Computed values

[LDA] Pca2₁ Hf0.5Zr0.5O2 with 6.25% Ge on the cation sites, (001) film, biaxial strain ε = +2%, one Hf15Zr15Ge2O64 quasirandom cell, lowest-lying unconstrained +P to −P path found, 32 f.u. (remark: not checked against measurements; the path passes a structure below both polar states; its saddle is one of uniform reversal): polarization reversal barrier = 2.6 meV per formula unit
[LDA] aluminum- and scandium-doped Pca2_1 HfO2 with the two dopants on 3.12% and 3.12% of the cation sites respectively and 1.56% of the O sites vacant for charge compensation, zero pressure, single Hf30AlScO63 SQS realization, uniform (no nucleation or domain walls) switching via Pbcm with through-plane O displacement past the cations (remark: not checked against measurements): polarization reversal barrier = 171.3 meV per formula unit, energy offset of the reversed-polarization state from the starting state, without dopant migration = 21.5 meV per formula unit, ferroelectric polarization Ps along c, half of the total reversal 2P_s = 72.2 μC/cm2
[r²SCAN+rVV10] Pca2₁ HfO2 with 6.25% Ce on the cation sites, (111) thin film, in-plane biaxial strain -1%, one Hf30Ce2O64 quasirandom supercell, homogeneous ferroelectric switching with the path passing through the tetragonal polymorph (remark: not checked against measurements): polarization reversal barrier = 74.4 meV per formula unit, energy offset of the reversed-polarization state from the starting state, without dopant migration = 6.1 meV per formula unit, ferroelectric polarization Ps along c, half of the total reversal 2P_s = 53.7 μC/cm2, out-of-plane component of the spontaneous polarization (Ps) = 31.7 μC/cm2
[r²SCAN+rVV10] polar orthorhombic (Pca21) Hf0.5Zr0.5O2 with Ti on 6.25% of the cation sites, (001) film at +2% biaxial strain, one quasi-random Hf15Zr15Ti2O64 cell, uniform polarization reversal with the polar and spacer layers swapping roles (remark: not checked against measurements; the path passes a structure below both polar states): polarization reversal barrier = 8.0 meV per formula unit
[LDA] wurtzite AlN doped with 8.33% In on the cation sites, Al44In4N48 SQS (one configuration), (0001) film strained biaxially by +1%, homogeneous +P to -P or reverse switching through the layered hexagonal structure (remark: not checked against measurements): polarization reversal barrier = 371.9 meV per formula unit, energy offset of the reversed-polarization state from the starting state, without dopant migration = 0.0 meV per formula unit, ferroelectric polarization Ps along c, half of the total reversal 2P_s = 129.0 μC/cm2
[PBEsol] yttrium- and scandium-doped Pca2_1 Hf0.5Zr0.5O2 with the two dopants on 3.12% and 3.12% of the cation sites respectively and 1.56% of the O sites vacant for charge compensation, zero pressure, single Hf15Zr15YScO63 SQS realization, uniform (no nucleation or domain walls) switching via Pbcm with through-plane O displacement past the cations (remark: not checked against measurements): polarization reversal barrier = 150.3 meV per formula unit, energy offset of the reversed-polarization state from the starting state, without dopant migration = 3.3 meV per formula unit, ferroelectric polarization Ps along c, half of the total reversal 2P_s = 66.4 μC/cm2
[LDA] magnesium-doped HfO2 in the polar Pca2_1 phase, Mg on 3.12% of cation sites with compensating V_O on 1.56% of O sites, biaxially strained (-2%) (111) film, single Hf31MgO63 SQS, coherent polarization reversal by exchange of the polar and nonpolar spacer layers (remark: not checked against measurements): polarization reversal barrier = 64.2 meV per formula unit, energy offset of the reversed-polarization state from the starting state, without dopant migration = 29.0 meV per formula unit, ferroelectric polarization Ps along c, half of the total reversal 2P_s = 57.2 μC/cm2
[PBEsol] polar orthorhombic (Pca21) HfO2 with Fe on 6.25% of the cation sites and compensating vacancies on 1.56% of the O sites, stress-free, one quasi-random Hf30Fe2O63 cell, uniform polarization reversal with oxygen crossing the cation planes, through Pbcm (remark: not checked against measurements): polarization reversal barrier = 150.6 meV per formula unit, energy offset of the reversed-polarization state from the starting state, without dopant migration = 3.3 meV per formula unit, ferroelectric polarization Ps along c, half of the total reversal 2P_s = 68.4 μC/cm2
[r²SCAN+rVV10] polar orthorhombic (Pca21) HfO2 with Al on 6.25% of the cation sites and compensating vacancies on 1.56% of the O sites, (111) film at +2% biaxial strain, one quasi-random Hf30Al2O63 cell, lowest unconstrained path found for polarization reversal in 32 formula units (remark: not checked against measurements): polarization reversal barrier = 38.0 meV per formula unit
[r2SCAN] lanthanum- and cerium-doped Pca2_1 HfO2 with the two dopants on 12.5% and 6.25% of the cation sites respectively and 3.12% of the O sites vacant for charge compensation, mechanically free, single SQS configuration Hf26La4Ce2O62, uniform polarization flip, spacer layers turn polar and polar layers turn into spacers (remark: not checked against measurements; the polar phase is strongly distorted): polarization reversal barrier = 31.7 meV per formula unit, energy offset of the reversed-polarization state from the starting state, without dopant migration = 9.8 meV per formula unit, ferroelectric polarization Ps along c, half of the total reversal 2P_s = 29.5 μC/cm2
[r²SCAN+rVV10] Pca2₁ Hf0.5Zr0.5O2 with 3.12% Si on the cation sites, cell relaxed to zero stress, single Zr16Hf15SiO64 SQS, all units switched together via the tetragonal structure (remark: not checked against measurements): polarization reversal barrier = 28.4 meV per formula unit, energy offset of the reversed-polarization state from the starting state, without dopant migration = 1.1 meV per formula unit, ferroelectric polarization Ps along c, half of the total reversal 2P_s = 50.1 μC/cm2
[r²SCAN+rVV10] polar o-HfO2 co-doped on the cation sublattice with La (3.12%) and Nb (3.12%), zero pressure, single Hf30LaNbO64 SQS realization, uniform (no nucleation or domain walls) switching via Pbcm with through-plane O displacement past the cations (remark: not checked against measurements): polarization reversal barrier = 158.3 meV per formula unit, energy offset of the reversed-polarization state from the starting state, without dopant migration = 0.6 meV per formula unit, ferroelectric polarization Ps along c, half of the total reversal 2P_s = 67.9 μC/cm2
[r²SCAN+rVV10] wurtzite GaN doped with 4.17% Gd on the cation sites, unstressed, one Ga46Gd2N48 SQS, +P to −P along the lowest unconstrained path located, 48 f.u. switched (remark: not checked against measurements): polarization reversal barrier = 111.6 meV per formula unit
[PBEsol] ytterbium-doped Hf0.5Zr0.5O2 in the polar Pca2_1 phase, Yb on 12.5% of cation sites with compensating V_O on 3.12% of O sites, zero pressure, single Hf14Zr14Yb4O62 SQS realization, uniform (no nucleation or domain walls) switching via Pbcm with through-plane O displacement past the cations (remark: not checked against measurements): polarization reversal barrier = 166.0 meV per formula unit, energy offset of the reversed-polarization state from the starting state, without dopant migration = 16.8 meV per formula unit, ferroelectric polarization Ps along c, half of the total reversal 2P_s = 70.4 μC/cm2
[r²SCAN+rVV10] wurtzite Ga0.75Sc0.25N doped with 8.33% Y on the cation sites, unstressed, one Ga32Sc12Y4N48 SQS, +P to −P along the lowest unconstrained path located, 48 f.u. switched (remark: not checked against measurements): polarization reversal barrier = 77.5 meV per formula unit
[r2SCAN] wurtzite AlN doped with 8.33% Ga on the cation sites, unstressed, one Al44Ga4N48 SQS, uniform polarity inversion across the flat-layer hexagonal state (remark: not checked against measurements): polarization reversal barrier = 266.0 meV per formula unit, energy offset of the reversed-polarization state from the starting state, without dopant migration = 0.0 meV per formula unit
[r²SCAN+rVV10] o-HfO2:Zr (Pca2₁, 75% of cations) with the dopants filling successive neighbouring cation planes stacked along [010], homogeneous switching, Pca2_1 → Pbcm → Pca2_1 with O crossing the cation planes, stress-free Zr24Hf8O64 cell (remark: not checked against measurements): polarization reversal barrier = 138.9 meV per formula unit, energy offset of the reversed-polarization state from the starting state, without dopant migration = -0.1 meV per formula unit, ferroelectric polarization Ps along c, half of the total reversal 2P_s = 66.9 μC/cm2
[LDA] polar o-HfO2 co-doped on the cation sublattice with Y (3.12%) and Ta (3.12%), unstressed, one Hf30YTaO64 SQS, +P to −P along the lowest unconstrained path located, 32 f.u. switched (remark: not checked against measurements): polarization reversal barrier = 57.5 meV per formula unit
[HSE06 on r²SCAN+rVV10 geometries] scandium-doped ZrO2 in the polar Pca2_1 phase, Sc on 6.25% of cation sites with compensating V_O on 1.56% of O sites, mechanically free, single SQS configuration Zr30Sc2O63, uniform polarization flip, spacer layers turn polar and polar layers turn into spacers (remark: not checked against measurements): polarization reversal barrier = 35.3 meV per formula unit
[LDA] zinc- and tungsten-codoped wurtzite AlN, with 6.25% and 2.08% of cation sites occupied, respectively, unstressed, one Al44Zn3WN48 SQS, uniform polarity inversion across the flat-layer hexagonal state (remark: not checked against measurements): polarization reversal barrier = 175.1 meV per formula unit, energy offset of the reversed-polarization state from the starting state, without dopant migration = -5.3 meV per formula unit, ferroelectric polarization Ps along c, half of the total reversal 2P_s = 134.2 μC/cm2
[LDA] Pca2₁ Hf0.5Zr0.5O2 with 6.25% Ce on the cation sites, (001) film with εxx = εyy = +2% in the film plane, one Hf15Zr15Ce2O64 SQS supercell, homogeneous reversal via space group Pbcm, O atoms traversing the cation planes (remark: not checked against measurements): polarization reversal barrier = 142.3 meV per formula unit, energy offset of the reversed-polarization state from the starting state, without dopant migration = 0.1 meV per formula unit, ferroelectric polarization Ps along c, half of the total reversal 2P_s = 69.7 μC/cm2
[r2SCAN] wurtzite AlN doped with 4.17% B on the cation sites, Al46B2N48 SQS (one configuration), (0001) film strained biaxially by -1%, homogeneous +P to -P or reverse switching through the layered hexagonal structure (remark: not checked against measurements): polarization reversal barrier = 499.2 meV per formula unit, energy offset of the reversed-polarization state from the starting state, without dopant migration = 0.0 meV per formula unit
[LDA] wurtzite AlN doped with 8.33% In on the cation sites, unstressed, one Al44In4N48 SQS, +P to −P along the lowest unconstrained path located, 48 f.u. switched (remark: not checked against measurements): polarization reversal barrier = 94.7 meV per formula unit
[r²SCAN+rVV10] wurtzite-structure ZnO, (0001) film, equibiaxial strain -1%, lowest known unconstrained path from this search for polarization switching in 48 f.u. (remark: not checked against measurements): polarization reversal barrier = 75.1 meV per formula unit
[r2SCAN] wurtzite AlN with La on 8.33% of the cation sites, (0001) film at +2% biaxial strain, one quasi-random Al44La4N48 cell, uniform polarization reversal through the layered hexagonal structure (remark: not checked against measurements): polarization reversal barrier = 326.9 meV per formula unit, energy offset of the reversed-polarization state from the starting state, without dopant migration = 1.1 meV per formula unit, ferroelectric polarization Ps along c, half of the total reversal 2P_s = 117.9 μC/cm2
[r²SCAN+rVV10] polar o-Hf0.5Zr0.5O2 co-doped on the cation sublattice with In (12.5%) and Ta (12.5%), cell relaxed to zero stress, single Hf12Zr12In4Ta4O64 SQS, all units switched together via the tetragonal structure (remark: not checked against measurements): polarization reversal barrier = 60.5 meV per formula unit, energy offset of the reversed-polarization state from the starting state, without dopant migration = -0.9 meV per formula unit, ferroelectric polarization Ps along c, half of the total reversal 2P_s = 53.0 μC/cm2
[HSE06 on r²SCAN+rVV10 geometries] wurtzite Ga0.75Sc0.25N doped with 16.7% Al on the cation sites, unstressed, one Ga28Sc12Al8N48 SQS, +P to −P along the lowest unconstrained path located, 48 f.u. switched (remark: not checked against measurements): polarization reversal barrier = 83.3 meV per formula unit
[r²SCAN+rVV10] aluminum-doped ZrO2 in the polar Pca2_1 phase, Al on 6.25% of cation sites with compensating V_O on 1.56% of O sites, (001) film, biaxial strain ε = +1%, one Zr30Al2O63 quasirandom cell, lowest-lying unconstrained +P to −P path found, 32 f.u. (remark: not checked against measurements; the path passes a structure below both polar states): polarization reversal barrier = 16.7 meV per formula unit
[HSE06 on r²SCAN+rVV10 geometries] wurtzite AlN with Sc on 33.3% of the cation sites, (0001) film at 0% biaxial strain, one quasi-random Al32Sc16N48 cell, uniform polarization reversal through the layered hexagonal structure (remark: not checked against measurements): polarization reversal barrier = 227.4 meV per formula unit
[r2SCAN] Pca2₁ HfO2, (001) thin film, +2% biaxial misfit strain, collective polarization reversal with O²⁻ moving across the cation layers, via space group Pbcm (remark: not checked against measurements): polarization reversal barrier = 190.6 meV per formula unit, ferroelectric polarization Ps along c, half of the total reversal 2P_s = 72.8 μC/cm2
[LDA] zinc- and niobium-codoped wurtzite GaN, with 25% and 12.5% of cation sites occupied, respectively, unstressed, one Ga30Zn12Nb6N48 SQS, uniform polarity inversion across the flat-layer hexagonal state (remark: not checked against measurements): polarization reversal barrier = 266.6 meV per formula unit, energy offset of the reversed-polarization state from the starting state, without dopant migration = -2.8 meV per formula unit, ferroelectric polarization Ps along c, half of the total reversal 2P_s = 131.0 μC/cm2
[r²SCAN+rVV10] magnesium-doped ZrO2 in the polar Pca2_1 phase, Mg on 3.12% of cation sites with compensating V_O on 1.56% of O sites, biaxially strained (+1%) (111) film, single Zr31MgO63 SQS, coherent polarization reversal by exchange of the polar and nonpolar spacer layers (remark: not checked against measurements): polarization reversal barrier = 38.0 meV per formula unit, energy offset of the reversed-polarization state from the starting state, without dopant migration = 16.2 meV per formula unit, ferroelectric polarization Ps along c, half of the total reversal 2P_s = 47.4 μC/cm2, out-of-plane component of the spontaneous polarization (Ps) = 27.3 μC/cm2